Calculated properties

r²SCAN+rVV10 run on La2NNi2O3 (#69) (remark: doubtful: the cell and its end members may not have kept one structure) finished: energy of mixing from LaNiO2 and LaNiN2 in the P4/mmm structure = -41.38 meV/atom